{"compound": "Nb-doped MoS2 (10^17 cm⁻³) grown at 700 °C with an anion share of 0", "method": "VASP (PBEsol with hybrid band edges)", "log₁₀ of the hole density in cm⁻³": 16.40, "supersaturation expressed as a chemical potential difference [eV]": -0.740}
{"compound": "zinc-doped GaP with a dopant concentration of 10^17.1 cm⁻³, annealed at 475 °C after growth at 1000 °C, an anion share of 0.75 and a hydrogen partial pressure of 10^−1 bar", "method": "VASP (PBEsol with hybrid band edges)", "log₁₀ of the hole density in cm⁻³": 17.06, "acceptor ionization energy E_A [eV]": 0.0451, "log10 of the compensating charge density in cm⁻³": 15.46, "supersaturation expressed as a chemical potential difference [eV]": -1.14}
{"compound": "GaAs, doped with 10^15.4 cm⁻³ C, grown at 480 °C with anion share 0.8", "method": "Our DFT code (r²SCAN)", "log₁₀ of the hole density in cm⁻³": 15.40, "acceptor ionization energy E_A [eV]": 0.0202, "supersaturation expressed as a chemical potential difference [eV]": 1.26}
{"compound": "Na-doped SnO (10^19.25 cm⁻³) grown at 700 °C with an anion share of 1", "method": "VASP (PBEsol with hybrid band edges)", "log₁₀ of the hole density in cm⁻³": 19.09, "acceptor ionization energy E_A [eV]": 0.0606, "log10 of the compensating charge density in cm⁻³": 15.86, "supersaturation expressed as a chemical potential difference [eV]": -0.0342}
{"compound": "4H-SiC crystal grown in hydrogen (10^−1 bar, 1950 °C, anion share 0.5) with Al incorporated at 10^19.58 cm⁻³", "method": "Our DFT code (r²SCAN)", "remark": "hydrogen from H2 or its compound with the anion, whichever gives it the lower chemical potential", "log₁₀ of the hole density in cm⁻³": 18.84, "log10 of the compensating charge density in cm⁻³": 14.64, "supersaturation expressed as a chemical potential difference [eV]": -0.703}
{"compound": "Zn-doped GaAs (10^17 cm⁻³) grown at 550 °C with an anion share of 0.3", "method": "HSE (33% exact exchange) defect energies with PBEsol corrections in mass action", "log₁₀ of the hole density in cm⁻³": 16.98}
{"compound": "beryllium-doped BAs with a dopant concentration of 10^18.85 cm⁻³, annealed at 700 °C after growth at 900 °C, an anion share of 0.5 and a hydrogen partial pressure of 10^−1 bar", "method": "HSE06 (33% exact exchange in cubic BN) defect energies in mass action", "log₁₀ of the hole density in cm⁻³": 18.85, "supersaturation expressed as a chemical potential difference [eV]": -0.0821}
{"compound": "crystal of germanium grown at 750 °C with gallium impurities at a density of 10^20.3 cm⁻³", "method": "VASP (PBEsol with hybrid band edges)", "log₁₀ of the hole density in cm⁻³": 20.30}
{"compound": "Cd-doped GaSe (10^18.5 cm⁻³) grown at 900 °C with an anion share of 1", "method": "VASP (PBEsol with hybrid band edges)", "log₁₀ of the hole density in cm⁻³": 16.81, "acceptor ionization energy E_A [eV]": 0.177, "supersaturation expressed as a chemical potential difference [eV]": 0.224}
{"compound": "aluminum-doped 4H-SiC with a doping concentration of 10^20.2 cm⁻³, annealed at 1200 °C after growth at 2000 °C, an anion share of 1 and a hydrogen pressure of 10^−1 bar", "method": "HSE06 defect energies in mass action", "remark": "hydrogen from H2 or its compound with the anion, whichever gives it the lower chemical potential", "log₁₀ of the hole density in cm⁻³": 19.21, "log10 of the compensating charge density in cm⁻³": 17.4, "log₁₀ of the solubility C_sol in cm⁻³": 20.08, "supersaturation expressed as a chemical potential difference [eV]": 0.103}
{"compound": "10^19.5 cm⁻³ Ga-doped Si–20 at.% Ge grown at a temperature of 600 °C", "method": "Our DFT code (r²SCAN)", "log₁₀ of the hole density in cm⁻³": 19.50, "supersaturation expressed as a chemical potential difference [eV]": -0.115}
{"compound": "zinc-doped GaSb containing 40 mol% AlSb, with a dopant concentration of 10^19.35 cm⁻³, after growth in 10^−4 bar of hydrogen at 695 °C and anion share 0 followed by annealing at 350 °C", "method": "Our DFT code (r²SCAN)", "log₁₀ of the hole density in cm⁻³": 19.35, "log₁₀ of the solubility C_sol in cm⁻³": 20.20, "supersaturation expressed as a chemical potential difference [eV]": -0.375}
{"compound": "10^19 cm⁻³ Zn-doped Si–23 at.% Ge grown at a temperature of 700 °C", "method": "HSE (25% exact exchange in Si, 33% in Ge) defect energies with mass action", "log₁₀ of the hole density in cm⁻³": 17.54, "log10 of the compensating charge density in cm⁻³": 14.32, "supersaturation expressed as a chemical potential difference [eV]": 0.771}
{"compound": "Zn-doped GaSb (10^18.55 cm⁻³) grown at 700 °C with an anion share of 0.7", "method": "VASP (PBEsol with hybrid band edges)", "log₁₀ of the hole density in cm⁻³": 18.65, "log10 of the compensating charge density in cm⁻³": 15.51, "supersaturation expressed as a chemical potential difference [eV]": -0.817}
{"compound": "Si, doped with 10^20.5 cm⁻³ Ga, grown at 1200 °C", "method": "HSE (25% exact exchange in Si, 33% in Ge) defect energies with mass action", "log₁₀ of the hole density in cm⁻³": 20.50, "supersaturation expressed as a chemical potential difference [eV]": 0.277}
{"compound": "Nb-doped WSe2 (10^20.7 cm⁻³) grown at 1100 °C with an anion share of 0.92", "method": "VASP (PBEsol with hybrid band edges)", "log₁₀ of the hole density in cm⁻³": 20.70, "acceptor ionization energy E_A [eV]": 0.139, "supersaturation expressed as a chemical potential difference [eV]": 0.0519}